First-principles data

Compound & Space group & Case & Method & Remark & Result \\
\hline
BaTiF6 & R-3m & (11-20) surface, 11.1 Å film & PBEsol & - & conduction band minimum below the vacuum level 4.7 eV \\
alpha-YSF & #129 & (100) facet, 3.7 Å film & PET-OMAD-S (machine-learned potential) & - & γ$_{surf}$ 0.5 J m-2 \\
CdGeBr4 & C2/m & sheet, 2 layers & N12 & - & calculated minimum vertical band gap 2.893 eV \\
LaPdGe$_{2}$ & #63 & (001) facet, 8.8 Å film & vdW-DF2 & doubtful: it includes the strain energy of another functional's geometry & γ$_{surf}$ 0.6 J m-2 \\
cubic spinel ZnGa$_{2}$O$_{4}$ & - & Be$_\text{Zn}$, 1 in 4 & TASK & - & calculated maximum gap around the Fermi energy 4.581 eV; calculated occupied-unoccupied gap 4.581 eV \\
Cu5In & P-62m & (10-10) surface, 7.9 Å film & SG4 & doubtful: it includes the strain energy of another functional's geometry & γ$_{surf}$ 1.7 J m-2 \\
RhPd & #156 & (11-20) facet, 8.1 Å film & PBEsol & - & density of electronic states g(E) within roughly 0.2 eV on either side of the Fermi level 1.711 states/eV per atom \\
Li$_{2}$O & #136 & (001) facet, 13.8 Å film & HSE06 & - & ionisation energy 5.8 eV \\
Cd5S3Se2 & C2 & Ag substituting for Cd (site 1 of 3), 1 in 15 & r2SCAN & - & substitutional energy 2.2 eV \\
Ti$_{2}$WAl & #225 & (110) facet, 8.9 Å film & AM05 & - & workfunction 4.0 eV \\
Ba$_{3}$SrSeTe$_{3}$ & #38 & - & HSEsol & - & calculated E$_{gap}$ 2.3 eV \\
Ti$_{4}$MnCo$_{5}$ & #123 & (110) facet, 6.2 Å film & PBEsol & - & density of electronic states g(E) within roughly 0.2 eV on either side of the Fermi level 0.730 states/eV per atom; spin polarization around the Fermi energy -0.99 %; largest on-site spin moment 3.370 μ_B \\
NiAs-type IrSn & - & - & optB88-vdW & - & density of electronic states g(E) within roughly 0.4 eV on either side of the Fermi level 0.429 states/eV per atom \\
Rh$_{3}$Cu & #166 & (10-10) facet, 7.7 Å film & BEEF-vdW & - & density of electronic states g(E) within roughly 0.2 eV on either side of the Fermi level 1.516 states/eV per atom \\
PbSb2O6-type CaSb2O6 & P-31m & - & LDA & doubtful & direction-averaged hole mass m$_{h}$ (harmonic mean) 2.961 m₀ \\
Na$_{2}$TlInS$_{4}$ & #10 & Hg$_\text{Tl}$, 1 in 4 & PBEsol & - & cell spin magnetic moment 0.998 μ_B; largest on-site spin moment 0.143 μ_B \\
Mg$_{3}$Y$_{3}$Pt$_{2}$Al & #189 & (10-10) facet, 19.3 Å film & HSE06 & doubtful & density of electronic states g(E) within roughly 0.2 eV on either side of the Fermi level 0.597 states/eV per atom \\
wurtzite CdTe & #186 & H$_\text{i}$ (q = 0), 36-atom cell, Te-rich & PET-OMat-S+D3(BJ) (machine-learned potential) & - & formation energy 1.3 eV \\
CoCu$_{4}$Al$_{5}$ & #12 & (100) facet, 15.0 Å film & PBEsol & - & γ$_{surf}$ 1.8 J m-2 \\
CsK3V4N8 & P-4m2 & - & r2SCAN & doubtful: the cell and its end members may not have kept one structure & formation energy referenced to the Fd-3m phases of CsVN$_{2}$ and KVN$_{2}$ -1.977 meV atom⁻¹ \\
enargite-type Cu$_{3}$SbS$_{4}$ & - & Co$_\text{Cu}$ (site 1 of 2), 1 in 12 & BEEF-vdW & doubtful: it includes the strain energy of another functional's geometry & substitutional energy 0.2 eV \\
BiSbSeTe$_{2}$ & - & V$_\text{Sb}$ (q = 0) (site 3 of 3) in a sheet, 30-atom cell, from the pure elements & r2SCAN & doubtful: the cell, or its vacuum, may be too small for this result & formation energy 1.8 eV \\
ordered Sn$_{0.4375}$Si$_{0.0625}$Ge$_{0.5}$ & #1 & Si$_\text{Ge}$ (q = 0) (site 1 of 8), 32-atom cell, from the pure elements & HSE06 & doubtful: it includes the strain energy of another functional's geometry & formation energy 0.2 eV \\
rhombohedral Al$_{4}$C$_{3}$ & - & S$_\text{C}$ (6-fold site), 1 in 21 & r2SCAN & - & lattice parameter along the a axis 3.372 angstrom; lattice parameter c 25.03 angstrom; average nearest-neighbor distance at the 6-coordinate dopant site 2.497 angstrom; ΔV$_{atom}$/V$_{atom}$ 2.435 % \\
Ag$_{8}$In$_{3}$ & #12 & (110) facet, 7.4 Å film & BEEF-vdW & doubtful: it includes the strain energy of another functional's geometry & γ$_{surf}$ 0.7 J m-2 \\
NiAs-type TiS & - & P$_\text{S}$, 1 in 18 & optB88-vdW & - & density of electronic states g(E) within roughly 0.4 eV on either side of the Fermi level 0.677 states/eV per atom \\
Ga$_{6}$Al$_{2}$P$_{7}$Sb & #1 & Zn$_\text{Al}$ (next to 2 P and 2 Sb), 1 in 4 & HSE06 & doubtful & calculated maximum gap around the Fermi energy 0.626 eV \\
ZrTiSe2Te2 & P2/m & sheet, 2 layers & LDA & - & cleavage energy E$_{cl}$ 0.3 J m-2 \\
Pd$_{5}$Au$_{2}$Sb & #139 & - & PBEsol & - & E$_{form}$ -0.3 eV atom⁻¹ \\
ordered Mg$_{0.75}$Zn$_{0.25}$Ga & #2 & V$_\text{Zn}$ (q = 0), 32-atom cell, from the pure elements & r2SCAN & - & formation energy 0.3 eV \\
Rh$_{8}$Al & #139 & (110) facet, 5.7 Å film & r2SCAN & - & workfunction 4.8 eV \\
MgCdZnTe$_{3}$ & #44 & (010) facet, 11.2 Å film & HSE06 & - & ionisation energy 5.9 eV \\